DFT results

formula & system & theory & remark & result \\
\hline
pristine Si–Co–Si trilayer-terminated CoSi2(111) & MoCl5 adsorbed on a full inhibitor layer of (dimethylamino)trimethylsilane (bound by SiMe3(NMe2) → SiC5H14N* + H*; 2.7 per nm²), less one molecule per cell,, 1.10 nm² supercell & transition-state theory on r2SCAN+rVV10 & not checked against measurements; the adsorbed precursor is ionized, so this holds only at about one per cell; with estimated vibrations & activation energy for molecular desorption from the Arrhenius equation at 400 °C 1.23 eV; log10(A_des / s⁻¹) for molecular desorption at 400 °C 16.8; lg(k_des/s⁻¹), molecular desorption, T = 250 °C 4.9; lg(k_des/s⁻¹), molecular desorption, T = 400 °C 7.6; lg(k_des/s⁻¹), molecular desorption, T = 550 °C 9.3 \\
amorphous Al2O3 with 7.2 OH per nm² & reaction [C6H5N]H* + InMe3 → [C6H5N]InMe2* + CH4 (InMe3 = trimethylindium) at a full inhibitor layer of aniline (bound by aniline + OH* → C6H6N* + H2O; 4.5 per nm²), less one molecule per cell,, 1.11 nm² cell, gas at 10 Pa & transition-state theory on r2SCAN+rVV10 & not checked against measurements; one patch of a glass that a learned potential made; the slab has a lower form; with estimated vibrations & log₁₀ of the net reaction rate per surface site (s⁻¹) at 150 °C, side reactions ignored -5.6; log₁₀ of the net reaction rate per surface site (s⁻¹) at 250 °C, side reactions ignored -4.8; log₁₀ of the net reaction rate per surface site (s⁻¹) at 350 °C, side reactions ignored -4.3 \\
amorphous TiO2 with adsorbed O-Ru(C6H6)(chd·H)* (OH density 4.1 per nm²) from the addition of Ru(C6H6)(chd) to O-H* with no gas-phase byproduct & reaction Ru(C6H6)(chd·H)* + H2 → RuH(C6H6)(chd·H)* + H* (with that H on an atom that held the fragment), 1.46 nm² supercell & r2SCAN+rVV10 & not checked against measurements; a product has no bond to the surface, and might desorb; one patch of a glass that a learned potential made; other bonds change too & adsorbed-product state energy with respect to the isolated reactants 0.02 eV \\
methylated a-SiO2 slab modeling SiOCH, bearing 2.8 Si-CH3 groups and 1.4 OH groups per nm² & bis(N,N'-diisopropylacetamidinato)manganese adsorbed on a full inhibitor layer of (dimethylamino)trimethylsilane (bound by SiMe3(NMe2) + H* → SiC3H9* + C2H7N; 0.7 per nm²), 1.45 nm² supercell & HSE06-D3(BJ)//r2SCAN+rVV10 & not checked against measurements; one patch of a glass that a learned potential made; the slab may have a lower form & non-dissociative adsorption energy (negative if bound) -1.12 eV \\